DFT results

## InP in F-43m, in compression along [111], other stresses relaxed
r²SCAN results
d(In–P) of the most stretched bond at compressive strain ε$_c$ = 22%: 2.575 angstrom
d(In–P) of the most stretched bond at compressive strain ε$_c$ = 23.1%: 2.582 angstrom
d(In–P) of the most stretched bond at compressive strain ε$_c$ = 24%: 2.588 angstrom
d(In–P) of the most stretched bond at compressive strain ε$_c$ = 26%: 2.606 angstrom